Simulation summary

When K2SiAsP (Ima2) is calculated with PBEsol+D3(BJ), the energy of mixing from K2SiP2 and K2SiAs2 in the Ibam structure is 2.906 meV/atom and the hole mass (harmonic mean over directions) is 0.745 m_e. When monoclinic K4Si2AsP3 (Cm, monoclinic) is calculated with HSE06 (remark: doubtful: it includes the strain energy of another functional's geometry), the energy of mixing from K2SiP2 and K2SiAs2 in the Ibam structure is 1.410 meV/atom.